DFT results

PBE+rVV10L run on ZrWN2 [No. 166] finished: N(E) within ~0.2 eV of EF = 0.469 states/eV per atom, Fermi velocity averaged over the Fermi surface = 6.038 10⁵ m/s
rev-vdW-DF2 run on WSnSe4 [Pmn21] finished: unit cell dimension a = 3.586 angstrom, lattice parameter b = 6.923 angstrom, c lattice constant = 11.86 angstrom, mass density = 6.975 g/cm³, average nearest-neighbour interatomic distance = 2.553 angstrom
PET-OMat-S (machine-learned potential) run on Ge3Pb3C2 [No. 160] finished: mean atomic volume = 22.1 A^3/atom
GGA-PBEsol run on HfTiO4 [No. 18], sheared by +4.5% between the [100] and [010] axes finished: average nearest-neighbour interatomic distance = 1.953 angstrom, shortest O–neighbor distance in the first coordination shell = 1.878 angstrom, first-shell O bond distance (max.) = 2.183 angstrom